Calculated properties

Task: estimate the DFT (r2SCAN) result for Ta-site Nb (site 4 of 4) in a sheet of Ta4WSe10 (1 in 8).
Answer: lattice parameter a 3.440 Å, b lattice parameter 14.99 Å, thickness between the outermost atoms 3.417 Å, mean distance between the dopant and its 6 nearest neighbours 2.610 Å and relative variation of the area per atom 0.116 %

Task: estimate the DFT (r2SCAN) result for AgCuZnSiTe4 in I-4.
Answer: lattice parameter a 6.075 Å and cell parameter along the c axis 12.23 Å

Q: What does DFT-PBEsol give for S-site Se (next to 2 Mn and 1 Ta) in a sheet of TaMn2S6 (1 in 18)?
A: The lattice parameter a is 3.279 Å, the b lattice parameter is 16.76 Å, the thickness between the outermost atoms is 3.083 Å, the mean distance between the dopant and its 3 nearest neighbours is 2.505 Å and the relative variation of the area per atom is 0.295 %.

Task: estimate the r2SCAN+D3(BJ) result for WMoS2Se2 in P-6m2.
Answer: lattice parameter a 3.234 Å and cell parameter along the c axis 12.68 Å